First-principles data

Q: What does r2SCAN+rVV10 give for C$_{18}$H$_{18}$ClFeN in P$\bar{1}$?
A: The Bader partial charge averaged over N sites is -1.25 e, the Bader partial charge averaged over H sites is 0.06 e, the Bader partial charge averaged over Fe sites is 0.83 e, the Bader partial charge averaged over C sites is -0.02 e and the Bader partial charge averaged over Cl sites is -0.28 e.

Q: What does DFT-r2SCAN give for LiCu3MnS4 in P-43m?
A: The Bader partial charge averaged over Li sites is 0.89 e, the Bader partial charge averaged over Cu sites is 0.57 e, the Bader partial charge averaged over Mn sites is 1.14 e and the Bader partial charge averaged over S sites is -0.93 e.

Task: estimate the r2SCAN+rVV10 result for C$_{12}$H$_{2}$AgBr$_{2}$N$_{4}$ in P$\bar{1}$.
Answer: Bader partial charge averaged over Ag sites 0.80 e, Bader partial charge averaged over C sites 0.35 e, Bader partial charge averaged over N sites -1.29 e, Bader partial charge averaged over H sites 0.09 e and Bader partial charge averaged over Br sites -0.02 e

Task: estimate the r2SCAN+rVV10 result for Cu2MnSnTe2Se2 in C2.
Answer: Bader partial charge averaged over Cu sites 0.32 e, Bader partial charge averaged over Mn sites 1.02 e, Bader partial charge averaged over Sn sites 0.98 e, Bader partial charge averaged over Te sites -0.53 e and Bader partial charge averaged over Se sites -0.79 e

Task: estimate the DFT-r2SCAN result for Sr$_{6}$Mg$_{2}$In in Fmmm.
Answer: Bader partial charge averaged over Sr sites 0.96 e, Bader partial charge averaged over Mg sites -1.74 e and Bader partial charge averaged over In sites -2.30 e

Q: What does DFT-r2SCAN give for Pd2Pt5In in Pbam?
A: The Bader partial charge averaged over Pd sites is 0.02 e, the Bader partial charge averaged over Pt sites is -0.22 e and the Bader partial charge averaged over In sites is 1.07 e.

Task: estimate the r2SCAN+rVV10 result for P1 S1 Se2 Tl1 in Immm, orthorhombic.
Answer: Bader partial charge averaged over Tl sites 0.62 e, Bader partial charge averaged over P sites 0.84 e, Bader partial charge averaged over Se sites -0.44 e and Bader partial charge averaged over S sites -0.59 e

Q: What does DFT-r2SCAN give for MnPt$_{5}$ in Cmmm?
A: The Bader partial charge averaged over Mn sites is 1.13 e and the Bader partial charge averaged over Pt sites is -0.23 e.

Q: What does DFT-r2SCAN give for La2WN4 in Fddd?
A: The Bader partial charge averaged over La sites is 1.98 e, the Bader partial charge averaged over W sites is 2.37 e and the Bader partial charge averaged over N sites is -1.58 e.

Q: What does DFT-r2SCAN give for Sc$_{4}$ZrAl$_{5}$ in P4/mmm?
A: The Bader partial charge averaged over Sc sites is 1.27 e, the Bader partial charge averaged over Zr sites is 0.77 e and the Bader partial charge averaged over Al sites is -1.17 e.

Task: estimate the DFT-r2SCAN result for SrCa(CO3)2 in Pmc21.
Answer: Bader partial charge averaged over Sr sites 1.69 e, Bader partial charge averaged over Ca sites 1.67 e, Bader partial charge averaged over C sites 2.35 e and Bader partial charge averaged over O sites -1.34 e

Task: estimate the DFT-r2SCAN result for Mg2Co6C in Fm-3m.
Answer: Bader partial charge averaged over Mg sites 1.58 e, Bader partial charge averaged over Co sites -0.32 e and Bader partial charge averaged over C sites -1.25 e

Q: What does DFT-r2SCAN give for CaZn$_{4}$Si$_{3}$ in P4/mmm?
A: The Bader partial charge averaged over Ca sites is 1.41 e, the Bader partial charge averaged over Zn sites is 0.17 e and the Bader partial charge averaged over Si sites is -0.70 e.

Task: estimate the DFT-r2SCAN result for CuAs$_{2}$ in P2$_{1}$/c.
Answer: Bader partial charge averaged over Cu sites 0.23 e and Bader partial charge averaged over As sites -0.12 e

Q: What does DFT-r2SCAN give for V$_{3}$Rh$_{2}$Ir in Ima2?
A: The Bader partial charge averaged over V sites is 1.10 e, the Bader partial charge averaged over Rh sites is -1.00 e and the Bader partial charge averaged over Ir sites is -1.32 e.

Task: estimate the DFT-r2SCAN result for SrAgAu2Ga in I-4m2.
Answer: Bader partial charge averaged over Sr sites 1.47 e, Bader partial charge averaged over Ag sites -0.06 e, Bader partial charge averaged over Au sites -0.88 e and Bader partial charge averaged over Ga sites 0.36 e

Task: estimate the DFT-r2SCAN result for LaPdZn in P6$_{3}$/mmc.
Answer: Bader partial charge averaged over La sites 1.49 e, Bader partial charge averaged over Pd sites -1.23 e and Bader partial charge averaged over Zn sites -0.26 e

Q: What does DFT-r2SCAN give for Ca3PdGa2 in Pnma?
A: The Bader partial charge averaged over Ca sites is 1.34 e, the Bader partial charge averaged over Pd sites is -1.44 e and the Bader partial charge averaged over Ga sites is -1.28 e.

Task: estimate the r2SCAN+rVV10 result for K$_{2}$UO$_{2}$Br$_{4}$ in C2/m.
Answer: Bader partial charge averaged over K sites 0.87 e, Bader partial charge averaged over U sites 2.77 e, Bader partial charge averaged over O sites -0.92 e and Bader partial charge averaged over Br sites -0.67 e

Q: What does r2SCAN+rVV10 give for NpH$_{2}$Br$_{8}$ in C2/m?
A: The Bader partial charge averaged over Np sites is 2.10 e, the Bader partial charge averaged over H sites is 0.16 e and the Bader partial charge averaged over Br sites is -0.30 e.

Q: What does DFT-r2SCAN give for La2CoGe in P21/m?
A: The Bader partial charge averaged over La sites is 1.23 e, the Bader partial charge averaged over Co sites is -0.96 e and the Bader partial charge averaged over Ge sites is -1.50 e.

Q: What does r2SCAN+U give for BaNiRu$_{2}$O$_{8}$ in C2/m?
A: The Bader partial charge averaged over Ba sites is 1.70 e, the Bader partial charge averaged over Ni sites is 1.42 e, the Bader partial charge averaged over Ru sites is 2.11 e and the Bader partial charge averaged over O sites is -0.92 e.

Task: estimate the DFT-r2SCAN result for ScHf4Zr3N8 in R-3m.
Answer: Bader partial charge averaged over Sc sites 1.74 e, Bader partial charge averaged over Hf sites 2.12 e, Bader partial charge averaged over Zr sites 1.91 e and Bader partial charge averaged over N sites -1.99 e

Task: estimate the r2SCAN+rVV10 result for MnRuSb6 in C2/m.
Answer: Bader partial charge averaged over Mn sites 0.55 e, Bader partial charge averaged over Ru sites -0.48 e and Bader partial charge averaged over Sb sites -0.01 e